r²SCAN+rVV10 predicts that HCl/Si(111)-(2×2) adatom/rest-atom reconstruction (bare) (molecularly adsorbed at 0.65 per nm²) (remark: this method missed its lab check; at best metastable, as a reacted form is lower in r2SCAN+rVV10) has an adsorption energy (negative if bound) of -0.40 eV.

RPA@PBEsol//r²SCAN+rVV10 predicts that pyridine adsorbed on dried amorphous SiO2, with strained, exposed Si and 1.4 free OH per nm² (molecularly adsorbed at 0.69 per nm²) (remark: the same calculation in CCSD(T)-corrected RPA+rSE missed its lab check; one small patch, and a learned potential made the glass; the surface is metastable, as it has a lower form) has an adsorption energy (negative if bound) of -1.74 eV.